{"compound": "AlAsGeSe", "space_group": "P3m1", "method": "MACE-MPA-0+D3(BJ) (machine-learned potential)", "elastic constant C44 [GPa]": 9.63, "polycrystalline Poisson's ratio ν (Hill average)": 0.257}
{"compound": "Pd5Ag4", "space_group": "I4/mmm", "method": "EAM (force field)", "elastic constant C44 [GPa]": 59.18, "polycrystalline Poisson's ratio ν (Hill average)": 0.377, "longitudinal acoustic velocity (polycrystalline average) [km/s]": 4.175, "speed of sound (shear waves, polycrystal) [km/s]": 1.855, "Debye temperature Θ_D from the average sound velocity [K]": 249.4}
{"compound": "TaZrCGe", "space_group": "P-6m2", "method": "MACE-MPA-0 (machine-learned potential)", "elastic constant C44 [GPa]": 110.6, "polycrystalline Poisson's ratio ν (Hill average)": 0.299, "longitudinal acoustic velocity (polycrystalline average) [km/s]": 5.624, "speed of sound (shear waves, polycrystal) [km/s]": 3.012, "Debye temperature Θ_D from the average sound velocity [K]": 404.4}
{"compound": "HfNbN2", "space_group": "P63/mmc", "method": "PET-MAD-S 1.6 (machine-learned potential)", "elastic constant C44 [GPa]": 154.9, "polycrystalline Poisson's ratio ν (Hill average)": 0.278, "longitudinal acoustic velocity (polycrystalline average) [km/s]": 6.170, "speed of sound (shear waves, polycrystal) [km/s]": 3.420, "Debye temperature Θ_D from the average sound velocity [K]": 507.2}